Relaxed structures from a DFT study of these cases:
- an Al vacancy with added H near the interface of amorphous Al2O3 on amorphous InGaZnO4
- an Al vacancy near the interface of amorphous Al2O3 on amorphous InGaZnO4

They can include metastable forms and reference structures, such as a clean host or a free molecule. Learned potentials proposed many of the starting structures, and made any amorphous part.

A periodic cell (Al51Ga20In20O158Zn20, charge -1), relaxed in HSE06:
269
Lattice="11 0 0 0 11 0 0 0 25.6374" pbc="T T T"
O 7.609 9.482 0.248
Ga 8.316 3.772 0.308
O 0.289 9.932 0.268
In 2.61 3.966 0.495
O 5.741 7.191 0.614
Zn 6.866 0.213 0.652
Zn 3.616 0.539 0.708
O 9.022 5.349 1.035
In 3.626 7.547 1.046
Ga 5.712 5.314 1.089
In 10.995 6.152 1.125
O 1.435 7.721 1.101
In 9.441 9.102 1.085
O 5.899 3.242 1.188
O 3.86 5.425 1.29
O 3.088 2.23 1.621
O 9.08 2.698 1.597
Zn 10.985 2.905 1.601
O 3.375 9.768 1.56
O 0.418 0.991 1.721
Zn 1.51 9.643 1.835
O 5.619 0.338 2.164
O 0.926 4.475 2.174
O 9.714 7.525 2.506
Ga 5.828 2.095 2.57
O 8.865 10.517 2.611
O 6.417 5.591 2.864
Zn 8.47 5.804 2.88
Ga 10.437 0.319 3.107
O 4.397 7.739 3.064
Ga 2.898 2.017 3.417
In 4.388 9.917 3.419
Zn 8.843 2.839 3.511
O 0.466 9.728 3.487
O 1.145 6.713 3.678
O 7.17 1.954 3.819
O 4.64 2.677 3.882
Ga 10.821 7.959 3.928
Zn 5.032 4.705 4.006
Ga 1.357 4.855 3.954
O 2.96 0.329 4.077
O 9.25 4.563 4.208
Zn 2.971 7.112 4.242
In 6.113 7.408 4.279
O 6.19 9.483 4.335
O 10.098 1.526 4.414
O 1.695 2.977 4.362
In 7.641 10.952 4.417
O 3.222 5.172 4.544
O 7.969 6.988 5.024
Zn 1.683 10.15 5.003
O 3.067 8.826 5.111
Ga 5.716 2.375 5.523
O 6.184 4.18 5.53
Zn 0.092 2.763 5.637
O 10.725 8.095 5.714
O 0.798 4.826 5.821
In 8.249 5.064 5.909
O 8.937 10.196 5.854
O 6.67 0.935 6.085
O 5.117 6.814 6.058
In 2.741 3.956 6.288
O 4.107 2.264 6.528
Zn 0.331 6.483 6.659
In 8.775 8.249 6.658
O 1.003 10.673 6.761
In 3.965 8.275 6.911
Zn 2.761 0.854 7.074
O 9.737 2.477 7.148
In 9.95 0.37 7.213
O 1.461 2.485 7.161
Zn 5.604 5.325 7.333
O 9.451 6.281 7.311
O 4.218 10.363 7.32
O 1.841 7.56 7.559
O 7.473 4.462 7.74
O 7.029 8.804 7.749
Ga 0.939 9.152 7.838
In 6.391 10.839 7.803
O 3.916 4.458 7.926
O 10.202 8.951 8.424
In 8.029 2.597 8.51
Ga 4.309 2.703 8.507
O 8.347 0.402 8.585
O 6.015 1.974 8.626
In 0.251 3.041 8.782
Zn 8.57 5.584 8.947
O 4.208 8.281 8.995
O 3.265 1.15 9.053
O 5.863 6.005 9.214
Ga 3.886 10.175 9.215
O 10.865 1 9.326
O 1.988 9.694 9.337
In 6.308 8.042 9.534
O 9.473 3.903 9.586
Zn 2.276 7.536 9.566
O 5.627 10.486 9.847
Zn 1.597 0.482 9.981
O 1.633 3.898 10.037
O 8.344 7.101 10.134
Ga 9.981 7.992 10.051
Ga 4.65 5.248 10.342
O 0.456 6.949 10.348
O 4.422 3.393 10.35
Zn 5.942 1.458 10.548
In 9.293 0.329 10.568
O 7.901 1.915 10.7
O 3.167 6.371 10.793
Ga 2.808 2.985 11.236
O 9.749 9.427 11.25
O 2.006 1.384 11.59
In 9.077 3.346 11.616
In 1.188 5.354 11.594
O 5.988 8.278 11.591
O 3.502 9.285 11.853
O 5.368 5.809 12.004
Zn 7.325 6.598 12.021
Ga 4.299 7.464 11.982
O 4.992 1.167 12.149
O 10.959 3.59 12.24
Zn 5.303 10.1 12.228
O 10.009 1.027 12.521
O 2.794 4.197 12.603
O 8.083 4.824 12.6
Ga 0.838 1.185 12.966
Ga 9.867 8.959 13.049
O 8.489 7.705 13.208
O 0.622 8.264 13.284
Ga 2.361 9.1 13.294
Zn 4.339 4.9 13.486
O 3.346 7.327 13.549
O 0.394 5.579 13.563
Ga 5.863 1.429 13.689
O 7.488 2.257 13.674
O 1.518 10.718 13.856
Al 0.066 3.9 14.037
O 6.225 10.582 13.967
Al 7.685 4.012 14.116
O 0.894 2.348 14.335
O 5.99 4.444 14.429
Al 0.49 6.985 14.527
O 9.611 10.101 14.483
In 9.106 1.149 14.587
O 9.403 3.394 14.732
Ga 8.153 7.291 14.956
O 2.996 9.19 15.152
O 6.225 7.255 15.32
Al 3.381 7.449 15.378
O 10.069 7.482 15.379
O 5.266 1.452 15.482
O 8.035 5.384 15.492
O 3.982 5.736 15.509
Al 1.849 10.443 15.613
O 1.759 6.717 15.671
Al 6.182 10.863 15.703
O 3.001 3.383 15.887
O 0.58 4.212 15.905
Al 5.724 5.556 15.854
Al 9.826 9.138 15.983
Al 1.358 2.465 16.096
Al 2.316 5.025 16.093
O 7.81 0.422 16.17
O 8.16 8.64 16.339
O 2.214 0.95 16.36
Al 4.52 2.723 16.503
O 0.429 9.717 16.458
O 10.566 1.871 16.626
Al 9.795 3.512 16.586
O 8.796 5.109 16.683
O 5.521 9.604 16.739
Al 6.597 8.101 16.949
O 5.642 4.042 16.958
O 8.066 2.856 17.279
O 3.818 7.644 17.271
O 6.623 6.248 17.523
Al 7.229 4.373 17.658
Al 7.869 1.186 17.764
Al 4.174 9.268 17.818
O 2.706 10.122 17.819
O 2.279 5.247 17.861
O 4.213 1.877 18.011
O 1.519 2.605 18.09
Al 2.578 1.004 18.207
Al 0.959 9.559 18.167
O 10.308 3.731 18.405
Al 2.697 6.85 18.39
Al 10.856 1.823 18.549
O 6.455 0.504 18.611
O 1.288 7.856 18.595
O 6.795 8.437 18.735
O 0.835 0.237 18.842
O 9.284 0.88 18.779
O 10.22 9.114 18.751
Al 1.188 4.248 18.853
Al 7.261 6.726 19.151
O 9.037 6.693 19.235
O 7.578 4.676 19.375
Al 10.685 7.448 19.427
Al 5.08 1.466 19.517
Al 9.469 4.946 19.483
O 0.253 5.646 19.641
O 4.582 9.303 19.606
Al 9.491 10.39 19.705
Al 6.395 9.942 19.777
O 3.556 6.681 19.921
O 3.272 0.823 19.983
O 0.453 2.017 20.409
O 2.154 4.089 20.383
O 6.041 6.349 20.395
O 5.982 2.78 20.471
O 7.992 10.192 20.508
Al 0.987 0.278 20.708
Al 4.918 7.735 20.722
Al 6.174 4.593 20.841
O 1.976 9.728 20.828
O 5.579 0.323 20.88
Al 3.706 10.338 20.972
O 9.676 4.522 21.122
Al 3.017 5.463 21.079
O 10.415 10.546 21.144
O 10.958 7.611 21.165
O 6.248 8.758 21.447
Al 1.405 2.947 21.522
O 4.446 4.6 21.708
Al 0.06 5.752 21.713
Al 6.602 1.627 21.823
Al 1.583 8.204 21.795
O 3.663 8.333 21.943
O 1.836 6.353 22.037
Al 7.621 9.614 22.131
O 8.239 2.309 22.303
O 7.161 4.833 22.373
O 1.051 0.563 22.515
Al 8.788 4.125 22.526
O 2.78 2.437 22.566
O 0.605 4.032 22.62
O 3.87 10.883 22.759
Al 10.628 10.302 22.888
O 7.01 0.088 23.004
Al 4.2 3.374 22.951
O 9.087 9.099 22.995
O 5.634 2.372 23.137
O 9.857 5.928 23.11
Al 2.519 0.844 23.334
O 0.806 8.956 23.309
O 5.048 6.518 23.567
Al 4.171 7.986 23.593
Al 6.575 5.802 23.736
Al 9.34 7.468 23.739
Al 5.367 10.848 23.707
Al 8.709 1.687 23.899
O 10.033 0.539 24.199
O 9.357 3.519 24.208
O 7.623 7.186 24.17
O 5.405 9.155 24.247
Al 0.154 3.969 24.287
O 4.127 3.523 24.707
O 2.857 8.078 24.73
O 2.181 0.522 24.987
Al 5.744 2.647 25.035
Al 1.073 8.438 25.023
O 6.724 4.639 25.11
O 5.196 0.831 25.172
O 7.515 1.951 25.188
O 1.052 5.148 25.214
O 10.304 7.697 25.22
Al 6.603 8.238 25.181
O 0.612 2.594 25.311
Al 0.484 0.765 25.514

A periodic cell (Al51Ga20In20O158Zn20, charge -2, net moment 1 μB), relaxed in HSE06:
269
Lattice="11 0 0 0 11 0 0 0 25.6374" pbc="T T T"
O 7.584 9.465 0.24
O 0.272 9.907 0.238
Ga 8.292 3.748 0.281
In 2.588 3.942 0.484
Zn 6.836 0.213 0.59
O 5.716 7.178 0.631
Zn 3.609 0.524 0.689
O 8.984 5.326 1.032
Ga 5.689 5.296 1.076
In 10.962 6.123 1.14
In 3.592 7.52 1.06
O 1.396 7.696 1.1
In 9.416 9.079 1.087
O 5.867 3.228 1.167
O 3.836 5.401 1.276
O 3.356 9.742 1.541
O 3.064 2.212 1.613
O 9.057 2.678 1.58
Zn 10.966 2.863 1.618
O 0.4 0.945 1.713
Zn 1.489 9.632 1.816
O 5.581 0.325 2.108
O 0.897 4.444 2.184
Ga 5.819 2.071 2.548
O 9.7 7.495 2.511
O 8.869 10.473 2.622
O 6.393 5.562 2.86
Zn 8.445 5.767 2.887
Ga 10.437 0.28 3.117
O 4.377 7.709 3.068
Ga 2.893 1.992 3.412
In 4.385 9.89 3.392
Zn 8.825 2.809 3.5
O 0.471 9.695 3.491
O 1.146 6.683 3.679
O 7.162 1.902 3.792
O 4.637 2.644 3.873
Ga 10.819 7.927 3.928
O 2.955 0.295 4.047
Zn 5.03 4.67 4.024
Ga 1.352 4.822 3.961
O 9.225 4.529 4.211
Zn 2.966 7.082 4.269
In 6.101 7.377 4.285
O 6.194 9.451 4.292
O 10.09 1.507 4.399
O 1.688 2.943 4.363
In 7.646 10.916 4.425
O 3.217 5.138 4.552
O 7.955 6.949 5.037
Zn 1.698 10.124 5.008
O 3.082 8.802 5.12
Ga 5.698 2.334 5.527
O 6.188 4.132 5.534
Zn 0.084 2.717 5.651
O 10.713 8.051 5.711
O 0.792 4.795 5.823
In 8.247 5.024 5.93
O 8.941 10.164 5.861
O 6.641 0.88 6.067
O 5.115 6.78 6.069
In 2.731 3.917 6.302
O 4.095 2.224 6.529
Zn 0.33 6.451 6.672
In 8.776 8.212 6.672
O 1.007 10.638 6.759
In 3.981 8.259 6.925
Zn 2.752 0.822 7.115
In 9.95 0.326 7.248
O 1.446 2.45 7.168
O 9.722 2.439 7.155
O 9.455 6.24 7.326
Zn 5.615 5.302 7.37
O 4.205 10.335 7.351
O 1.848 7.538 7.549
O 7.475 4.432 7.761
O 7.026 8.765 7.752
In 6.39 10.812 7.811
O 3.926 4.422 7.919
Ga 0.947 9.128 7.852
O 10.206 8.929 8.426
Ga 4.324 2.676 8.519
O 8.345 0.356 8.598
O 6.019 1.941 8.631
In 8.03 2.562 8.564
In 0.217 3.002 8.797
Zn 8.61 5.526 8.988
O 4.229 8.245 9.007
O 3.27 1.137 9.077
O 10.875 0.944 9.314
O 5.88 5.976 9.253
O 1.992 9.665 9.347
Ga 3.892 10.127 9.266
Zn 2.284 7.483 9.544
O 9.448 3.829 9.645
In 6.34 8.016 9.561
O 5.642 10.467 9.831
Zn 1.603 0.453 10.007
O 1.611 3.901 9.994
O 8.367 7.071 10.148
Ga 9.999 7.989 10.08
O 0.461 6.908 10.294
O 4.446 3.367 10.363
Ga 4.69 5.225 10.412
In 9.318 0.264 10.605
Zn 5.962 1.371 10.568
O 7.894 1.833 10.709
O 3.202 6.371 10.789
Ga 2.781 3.009 11.172
O 9.817 9.381 11.309
O 2.044 1.397 11.589
In 1.175 5.371 11.596
O 5.993 8.309 11.606
In 9.05 3.197 11.754
O 3.549 9.368 11.798
Ga 4.314 7.495 11.941
Zn 7.391 6.51 12.037
O 5.386 5.836 12.055
O 5.229 1.063 12.293
O 10.899 3.76 12.267
Zn 5.347 10.114 12.333
O 10.072 1.141 12.426
O 2.783 4.211 12.525
O 8.033 4.769 12.615
Ga 0.86 1.224 12.963
O 8.284 7.897 13.141
O 0.77 8.261 13.128
Ga 9.943 8.829 13.167
Ga 2.427 9.172 13.258
Zn 4.288 4.891 13.486
O 3.417 7.413 13.521
O 0.635 5.619 13.636
Ga 5.851 1.978 13.706
O 7.711 2.199 13.721
O 1.526 10.756 13.848
O 5.759 3.766 14.032
Al 0.053 4.016 14.068
O 6.3 10.087 14.149
Al 7.642 4.031 14.184
O 0.841 2.418 14.313
Ga 7.192 8.492 14.442
O 9.571 10.183 14.416
Al 0.689 7.083 14.508
In 9.252 1.231 14.772
O 9.425 3.64 14.799
O 10.198 7.689 15.058
O 3.059 9.255 15.124
Al 3.617 7.526 15.337
O 5.275 1.432 15.42
O 4.08 5.71 15.39
O 5.823 7.524 15.368
O 7.348 5.097 15.569
Al 1.867 10.461 15.606
O 1.928 6.8 15.695
Al 6.175 10.925 15.717
O 3.016 3.402 15.816
Al 9.783 9.138 15.873
O 0.635 4.258 15.987
Al 5.731 5.741 16.046
Al 1.366 2.516 16.063
Al 2.391 5.069 16.056
O 8.05 8.729 16.148
O 7.8 0.448 16.198
O 2.196 0.994 16.312
Al 4.549 2.785 16.449
O 0.384 9.787 16.404
O 10.526 1.899 16.54
Al 9.799 3.603 16.627
O 5.527 9.739 16.855
O 5.556 4.136 17.019
Al 6.604 8.223 17.026
O 9.034 5.193 17.145
O 8.062 2.881 17.214
O 3.879 7.678 17.286
Al 7.3 4.464 17.439
O 6.569 6.452 17.537
Al 7.873 1.242 17.767
O 2.422 5.243 17.83
Al 4.146 9.316 17.83
O 2.684 10.172 17.752
O 4.228 1.889 17.932
Al 2.582 1.047 18.149
O 1.509 2.614 18.059
Al 0.919 9.606 18.096
Al 2.675 6.893 18.329
O 10.292 3.586 18.484
O 6.476 0.585 18.648
Al 10.851 1.825 18.584
O 1.316 7.958 18.558
Al 1.125 4.321 18.678
O 10.179 9.129 18.677
O 0.831 0.244 18.838
O 9.286 0.873 18.765
O 6.853 8.555 18.778
O 0.109 5.757 19.033
Al 7.226 6.793 19.189
O 7.501 4.759 19.286
Al 9.424 5.057 19.31
Al 10.663 7.469 19.329
O 8.947 6.834 19.443
Al 5.086 1.534 19.458
O 4.561 9.352 19.619
Al 9.46 10.375 19.682
Al 6.385 10.017 19.784
O 3.285 0.903 19.917
O 3.463 6.753 19.919
O 1.915 4.241 20.346
O 0.435 1.964 20.439
O 5.979 2.817 20.44
O 5.967 6.409 20.391
O 7.974 10.274 20.544
Al 0.966 0.246 20.712
Al 6.181 4.631 20.736
Al 4.855 7.785 20.725
O 5.539 0.378 20.873
O 2.035 9.767 20.85
Al 3.727 10.471 20.924
O 9.774 4.667 21.003
Al 2.965 5.494 21.042
O 0.089 7.505 21.06
O 10.423 10.448 21.113
Al 1.324 3.007 21.475
O 6.196 8.815 21.469
O 4.385 4.594 21.624
Al 6.587 1.677 21.791
Al 0.065 5.784 21.822
Al 1.653 8.189 21.776
O 3.616 8.256 21.99
O 1.839 6.3 22.136
Al 7.595 9.637 22.133
O 8.253 2.337 22.242
O 7.188 4.856 22.29
Al 8.848 4.172 22.412
O 1.009 0.505 22.536
O 2.715 2.459 22.503
O 0.503 4.002 22.647
O 3.849 10.916 22.734
Al 4.155 3.393 22.897
Al 10.614 10.266 22.874
O 6.988 0.118 23.004
O 9.057 9.086 22.986
O 5.621 2.432 23.1
O 9.809 5.944 23.114
Al 2.482 0.863 23.311
O 0.771 8.887 23.285
O 5.038 6.463 23.598
Al 4.149 7.923 23.617
Al 6.58 5.765 23.691
Al 5.34 10.826 23.679
Al 9.291 7.473 23.756
Al 8.686 1.7 23.852
O 9.992 0.527 24.179
O 9.319 3.527 24.178
O 7.588 7.168 24.173
O 5.37 9.135 24.245
Al 0.107 3.924 24.319
O 4.072 3.503 24.666
O 2.832 8.042 24.746
O 2.166 0.53 24.971
Al 5.717 2.662 24.99
Al 1.045 8.4 25.01
O 5.172 0.836 25.126
O 6.694 4.609 25.076
O 7.492 1.952 25.153
O 1.008 5.116 25.223
O 10.264 7.677 25.228
Al 6.568 8.216 25.183
O 0.571 2.559 25.325
Al 0.457 0.735 25.494

A periodic cell (Al51Ga20In20O158Zn20, charge -3), relaxed in HSE06:
269
Lattice="11 0 0 0 11 0 0 0 25.6374" pbc="T T T"
O 7.563 9.474 0.237
O 0.243 9.907 0.233
Ga 8.273 3.76 0.281
In 2.558 3.948 0.483
Zn 6.815 0.224 0.563
Zn 3.586 0.524 0.672
O 5.695 7.203 0.66
O 8.957 5.336 1.047
Ga 5.668 5.312 1.084
In 10.931 6.125 1.116
In 3.559 7.522 1.072
O 1.361 7.698 1.093
In 9.39 9.075 1.089
O 5.842 3.222 1.175
O 3.813 5.406 1.271
O 3.334 9.741 1.529
O 3.034 2.209 1.598
O 9.033 2.686 1.582
Zn 10.945 2.864 1.619
O 0.371 0.944 1.707
Zn 1.467 9.636 1.813
O 5.565 0.32 2.089
O 0.878 4.459 2.168
O 9.697 7.495 2.515
Ga 5.815 2.058 2.55
O 8.865 10.458 2.631
O 6.375 5.562 2.866
Zn 8.434 5.771 2.912
Ga 10.432 0.267 3.124
O 4.343 7.713 3.084
Ga 2.881 1.984 3.398
In 4.379 9.887 3.374
Zn 8.805 2.794 3.503
O 0.483 9.697 3.512
O 1.172 6.707 3.682
O 7.149 1.875 3.805
O 4.624 2.627 3.866
Ga 1.363 4.844 3.939
Ga 10.823 7.929 3.927
O 2.939 0.281 4.019
Zn 5.03 4.646 4.03
O 9.213 4.511 4.217
O 1.678 2.957 4.329
Zn 2.974 7.098 4.34
In 6.078 7.362 4.298
O 6.189 9.428 4.257
O 10.085 1.501 4.396
In 7.631 10.889 4.441
O 3.223 5.141 4.543
O 7.935 6.925 5.046
Zn 1.714 10.135 5.049
O 3.111 8.823 5.182
Ga 5.681 2.302 5.532
O 6.189 4.099 5.527
Zn 0.054 2.754 5.623
O 10.687 8.019 5.707
O 0.786 4.809 5.796
O 8.966 10.138 5.833
In 8.243 5 5.946
O 6.549 0.794 6.06
O 5.105 6.803 6.098
In 2.718 3.89 6.269
O 4.077 2.214 6.521
Zn 0.308 6.446 6.675
In 8.771 8.202 6.692
O 1.019 10.604 6.804
In 4.007 8.302 6.994
O 9.676 2.446 7.107
O 1.399 2.451 7.115
In 9.96 0.344 7.191
Zn 2.77 0.81 7.263
O 9.439 6.219 7.348
Zn 5.618 5.333 7.392
O 1.84 7.52 7.591
O 4.128 10.318 7.604
O 7.458 4.404 7.765
O 7.003 8.752 7.758
O 3.912 4.476 7.86
In 6.283 10.802 7.876
Ga 0.982 9.133 7.957
O 8.327 0.315 8.528
Ga 4.335 2.759 8.495
O 10.231 8.873 8.473
O 5.996 1.92 8.607
In 8.026 2.528 8.553
In 0.238 3 8.778
Zn 8.59 5.47 9.024
O 3.152 1.453 9.123
O 4.257 8.079 9.065
O 10.874 0.923 9.224
O 5.965 5.933 9.297
O 1.987 9.675 9.448
Zn 2.296 7.181 9.487
O 9.47 3.777 9.636
In 6.424 7.969 9.593
Ga 3.884 9.813 9.678
O 5.648 10.401 9.916
Zn 1.615 0.5 9.967
O 1.6 3.932 10
Ga 10.034 7.915 10.107
O 8.399 7.038 10.159
O 4.526 3.416 10.341
O 0.501 6.855 10.372
In 9.309 0.211 10.489
Ga 4.796 5.225 10.499
Zn 5.918 1.423 10.558
O 7.886 1.778 10.656
O 3.273 6.318 10.85
Ga 2.847 2.966 11.07
O 9.74 9.34 11.29
O 2.029 1.418 11.56
In 1.186 5.281 11.677
O 6.084 8.241 11.652
O 3.623 9.38 11.692
In 9.081 3.068 11.759
Ga 4.401 7.433 12.017
O 5.134 1.141 12.214
O 5.42 5.791 12.173
Zn 7.436 6.529 12.15
O 10.115 1.027 12.274
O 10.898 3.699 12.362
Zn 5.487 10.137 12.357
O 2.8 4.105 12.513
O 8.037 4.684 12.474
Ga 0.841 1.281 12.91
Ga 9.903 8.95 13.114
Ga 2.45 9.194 13.23
O 8.681 7.554 13.322
O 0.691 8.347 13.336
Zn 4.358 4.62 13.5
O 3.361 7.509 13.485
Ga 6.033 1.671 13.721
O 7.923 2.17 13.707
O 0.56 5.654 13.67
O 1.597 10.812 13.764
O 5.864 3.545 14.002
O 6.386 10.676 13.988
Al 7.625 4.031 14.073
Al 10.972 4.042 14.16
O 0.595 2.317 14.385
O 9.637 10.087 14.547
Al 0.697 7.088 14.604
In 9.318 1.151 14.877
O 9.333 3.883 14.916
O 7.281 5.576 15.006
Ga 8.487 6.967 15.079
O 3.098 9.307 15.107
O 4.059 5.645 15.264
Al 3.7 7.566 15.327
O 5.377 1.46 15.546
O 10.255 7.446 15.545
O 5.565 7.578 15.48
Al 1.899 10.508 15.518
O 1.996 6.824 15.708
Al 6.248 10.927 15.701
O 3.026 3.377 15.791
Al 5.714 5.82 15.924
O 0.681 4.278 15.954
Al 2.439 5.069 16.027
Al 1.336 2.538 16.083
Al 9.812 9.117 16.097
O 8.117 8.444 16.21
O 7.895 0.332 16.303
O 2.171 1.013 16.299
Al 4.606 2.811 16.396
O 0.477 9.784 16.355
O 10.452 1.957 16.6
Al 9.67 3.661 16.739
O 5.68 4.192 16.798
O 5.528 9.793 16.822
Al 6.5 8.225 16.905
O 7.971 2.893 17.287
O 8.91 5.177 17.325
O 3.83 7.723 17.348
O 6.584 6.408 17.48
Al 7.249 4.512 17.609
Al 7.851 1.244 17.809
O 2.433 5.247 17.816
Al 4.166 9.351 17.828
O 2.735 10.257 17.799
O 4.242 2.034 17.95
O 1.518 2.618 18.049
Al 0.991 9.666 18.048
Al 2.626 1.117 18.124
Al 2.621 6.915 18.32
O 10.349 3.581 18.537
O 10.115 9.174 18.475
Al 10.846 1.843 18.611
O 1.289 8.024 18.553
O 6.44 0.603 18.667
Al 1.114 4.337 18.663
O 6.731 8.558 18.711
O 0.792 0.244 18.841
O 9.261 0.915 18.819
O 0.127 5.816 18.993
Al 9.414 5.128 19.152
Al 7.178 6.841 19.157
Al 10.629 7.518 19.255
O 7.396 4.807 19.382
O 8.911 6.911 19.407
Al 5.076 1.589 19.464
O 4.533 9.399 19.641
Al 9.455 10.367 19.624
Al 6.354 10.026 19.758
O 3.297 0.968 19.902
O 3.393 6.783 19.927
O 1.889 4.249 20.34
O 0.431 1.951 20.449
O 5.913 6.469 20.391
O 5.934 2.865 20.466
O 7.967 10.204 20.488
Al 0.938 0.24 20.704
Al 4.797 7.825 20.718
Al 6.141 4.694 20.771
O 5.537 0.418 20.884
O 9.719 4.755 20.913
O 2.047 9.805 20.855
Al 3.725 10.543 20.904
Al 2.911 5.52 21.042
O 0.056 7.583 20.994
O 10.408 10.405 21.072
Al 1.282 3.028 21.469
O 6.142 8.853 21.488
O 4.336 4.639 21.655
Al 10.982 5.855 21.721
Al 6.564 1.726 21.79
Al 1.628 8.209 21.751
O 3.566 8.222 22.011
O 1.744 6.305 22.108
Al 7.569 9.655 22.105
O 8.238 2.375 22.227
O 7.165 4.886 22.31
Al 8.856 4.228 22.361
O 0.967 0.493 22.534
O 2.664 2.484 22.521
O 0.375 3.973 22.612
O 3.825 10.943 22.724
Al 4.118 3.41 22.903
Al 10.579 10.262 22.852
O 6.983 0.142 22.991
O 9.024 9.103 22.975
O 5.594 2.461 23.107
O 9.762 5.981 23.056
Al 2.441 0.868 23.302
O 0.736 8.884 23.272
Al 4.124 7.931 23.63
Al 6.563 5.777 23.714
O 5.021 6.478 23.658
Al 9.258 7.493 23.743
Al 5.326 10.839 23.654
Al 8.663 1.732 23.838
O 9.958 0.54 24.166
O 9.28 3.56 24.188
O 7.568 7.181 24.193
O 5.341 9.155 24.247
Al 0.072 3.916 24.302
O 4.042 3.512 24.673
O 2.804 8.052 24.754
O 2.133 0.53 24.963
Al 5.69 2.672 24.996
Al 1.017 8.404 24.999
O 5.149 0.843 25.11
O 7.467 1.964 25.146
O 6.667 4.625 25.102
O 0.979 5.112 25.199
O 10.236 7.678 25.216
Al 6.534 8.228 25.188
O 0.536 2.559 25.319
Al 0.422 0.735 25.485
